Pb5SnTe6 [P-3m1, trigonal], substitutional In impurity at the Pb site (site 1 of 3), 1-in-15 replacement | DFT (r2SCAN) | lattice constant a: 4.590 Å | lattice constant c: 22.50 Å | mean distance from the doped site to its 6 nearest neighbours: 3.209 Å | change in volume per atom: -0.784 %
ScV2Ga4(101) surface [I4/mmm, tetragonal], 4.0 Å thick film | hybrid DFT (HSE06) | computed band gap: 0.00 eV